N (Immm, no. 71), under an applied pressure of 1.5 GPa by rev-vdW-DF2 (remark: doubtful: two programs disagree under rev-vdW-DF2) -> effective mass of electrons 1.64 m_e
CoTeCl (P21/m, no. 11) by SCAN -> calculated lowest direct band-gap energy E_dir 1.278 eV
V2NbCu3 (P4/mmm, no. 123) by rev-vdW-DF2 -> DOS within ~0.2 eV of E_F 1.057 states/eV per atom
BaLaPSe (R3m, no. 160) by MACE-MPA-0+D3(BJ) (machine-learned potential) -> mean atomic volume 31.3 Å3/atom